According to MACE-MPA-0 (machine-learned potential), TaAsO (P2_1/c) has a ΔHf of -1.3 eV per atom.

According to GGA-PBE, CrMnC2 (Amm2) (remark: doubtful: it includes the strain energy of another functional's geometry) has a ΔHf of 0.3 eV per atom.

According to SCAN, InGaPSb (R3m) (remark: doubtful: it includes the strain energy of another functional's geometry) has a ΔHf of -0.1 eV per atom.

At the GGA-PBE level, Ni3IrGeSi3 (Pm) (remark: doubtful: it includes the strain energy of another functional's geometry) shows a ΔHf of -0.5 eV per atom.

According to GGA-PBE, LuAu3Al7 (R-3c) has a ΔHf of -0.5 eV per atom.

At the PET-OMat-S (machine-learned potential) level, ordered Sn0.6Ge0.4 (P4/mbm) shows a ΔHf of 0.2 eV per atom.

At the MACE-MPA-0 (machine-learned potential) level, ReWTaAsP2 (Cm) shows a ΔHf of -0.3 eV per atom.

According to optB88-vdW, KLiNb2O6 (R3) has a ΔHf of -2.7 eV per atom.

According to SCAN, Zr3GeO8 (P2/m) (remark: doubtful: it includes the strain energy of another functional's geometry) has a ΔHf of -3.2 eV per atom.

According to GGA-PBE, normal spinel Al2MgO4 has a ΔHf of -3.0 eV per atom. Measurements on it find a formation enthalpy of -2299.9 kJ/mol (298 K).

According to PET-MAD-S 1.6 (machine-learned potential), BiCuF4 (R-3m) has a ΔHf of -2.0 eV per atom.

According to GGA-PBEsol, ordered Sc0.8In0.2N (C2/m) (remark: doubtful: it includes the strain energy of another functional's geometry) has a ΔHf of -1.6 eV per atom.

According to revTPSS, SiWO4 (Cmmm) (remark: doubtful: it includes the strain energy of another functional's geometry) has a ΔHf of -2.2 eV per atom.

At the GGA-PBEsol level, Hg2Pb6S3Se5 (Pm) shows a ΔHf of -0.4 eV per atom.

According to PET-OMat-S (machine-learned potential), CuCo (Cm) has a ΔHf of 0.1 eV per atom.

According to WC, ordered In0.25Al0.75N (Pm) (remark: doubtful: it includes the strain energy of another functional's geometry) has a ΔHf of -1.0 eV per atom.